| Compound | System | Functional | Remark | Result |
|---|---|---|---|---|
| OH/NH-terminated β-Si3N4(0001) (6.0 OH/nm², 6.0 NH/nm²) | etch step (*N)SiF3 + H2O(g) → *NH + SiF3(OH)(g) (H2O breaking the last Si-N back bond; once the site has reacted with 2 HF), simulation cell of 1.50 nm² | transition-state theory on HSE06-D3(BJ)//r2SCAN+rVV10 with a CCSD(T) cluster correction | r2SCAN+rVV10 missed its lab check on barriers; the surface is metastable, as it has a lower form | log₁₀ of the barrier-crossing rate (s⁻¹ per free site) from the gas phase at 25 °C and 1 Torr -17.8; log₁₀ of the barrier-crossing rate (s⁻¹ per free site) from the gas phase at 250 °C and 1 Torr -9.5; log₁₀ of the barrier-crossing rate (s⁻¹ per free site) from the gas phase at 600 °C and 1 Torr -5.0; log₁₀[k(25 °C)/s⁻¹] for reaction from the adsorbed complex -15.6; log₁₀[k(250 °C)/s⁻¹] for reaction from the adsorbed complex -3.9; log₁₀[k(600 °C)/s⁻¹] for reaction from the adsorbed complex 2.3 |
| 2×1-reconstructed Si(001), otherwise H-terminated | reaction GeH3CH3(g) → GeH2CH3* + H* (dissociative adsorption) at the two atoms of one dimer (bare Si and bare Si), A = 2.36 nm² per surface cell | transition-state theory on HSE06-D3(BJ)//r2SCAN+rVV10 with a CCSD(T) cluster correction | r2SCAN+rVV10 missed its lab check on barriers | log10 r (r in s⁻¹ per free site), from the gas phase at 1 Torr and 400 °C 1.7; log10 r (r in s⁻¹ per free site), from the gas phase at 1 Torr and 600 °C 1.7; log10 r (r in s⁻¹ per free site), from the gas phase at 1 Torr and 800 °C 1.8; log10 r (r in s⁻¹ per free site), from the gas phase at 1 Torr and 1000 °C 1.9; lg(k/s⁻¹), adsorbed state → TS, at 400 °C 9.2; lg(k/s⁻¹), adsorbed state → TS, at 600 °C 9.8 |
| α-cristobalite SiO2(101) with 4.9 single silanols per nm² | reaction O-SiH3* + N2O → O-SiH2(OH)* + N2 (oxidant's insertion; following O-H* + SiH3(NiPr2) → O-SiH3* + HNiPr2; the grafted Si is bonded to one O of the surface), 1.63 nm² cell | transition-state theory on r2SCAN+rVV10 | not checked against measurements | log10 r (r in s⁻¹ per free site), from the gas phase at 1 Torr and 100 °C -19.9; log10 r (r in s⁻¹ per free site), from the gas phase at 1 Torr and 200 °C -14.9; log10 r (r in s⁻¹ per free site), from the gas phase at 1 Torr and 300 °C -11.7; log10 r (r in s⁻¹ per free site), from the gas phase at 1 Torr and 400 °C -9.4; lg(k/s⁻¹), adsorbed state → TS, at 100 °C -14.0; lg(k/s⁻¹), adsorbed state → TS, at 200 °C -8.4 |
| (100)-oriented germanium with a bare surface of tilted dimers in p(2×2) periodicity | etch step CH2F2(g) → CH2F (on 1 Ge) + F (on 1 Ge) (CH2F2 breaking its C-F bond), simulation cell of 1.28 nm² | transition-state theory on rev-vdW-DF2//r2SCAN+rVV10 | not checked against measurements | log₁₀ of the barrier-crossing rate (s⁻¹ per free site) from the gas phase at 25 °C and 1 Torr -5.7; log₁₀ of the barrier-crossing rate (s⁻¹ per free site) from the gas phase at 250 °C and 1 Torr -2.3; log₁₀ of the barrier-crossing rate (s⁻¹ per free site) from the gas phase at 600 °C and 1 Torr -0.3; log₁₀[k(25 °C)/s⁻¹] for reaction from the adsorbed complex 1.0; log₁₀[k(250 °C)/s⁻¹] for reaction from the adsorbed complex 5.8; log₁₀[k(600 °C)/s⁻¹] for reaction from the adsorbed complex 8.4 |